{"formula": "InGaZnO4 in the amorphous state", "case": "Ga atom (with a share of the trapped electrons; neighbours O at 1.92, 1.97 and 1.98 Å; nearest metal Ga at 2.60 Å; 2.16 Å from the defect) at an O vacancy holding one H (charge -1; as H on metal; the missing O was bonded to 1 In, 1 Ga and 1 Zn; nearest metals Zn at 2.0 Å, In at 2.1 Å, Ga at 2.2 Å, Ga at 2.6 Å and Ga at 2.9 Å)", "xc": "DFT (r2SCAN)", "remark": "such values missed their lab check; a learned potential made the glass; it may ionize in a larger cell; metals trap two of the electrons, and in HSE06 such forms are almost never as stable as charge +1", "quadrupole coupling C_Q of ⁷¹Ga [MHz]": -26.2, "field-gradient asymmetry η": 0.69}